DFT results

When monoclinic ZnGa2Se3S (Cm) is calculated with SCAN+rVV10 (remark: doubtful: it includes the strain energy of another functional's geometry), the energy relative to the composition-weighted average of ZnGa2Se4 and ZnGa2S4 in their I-42m forms is 5.361 meV atom⁻¹.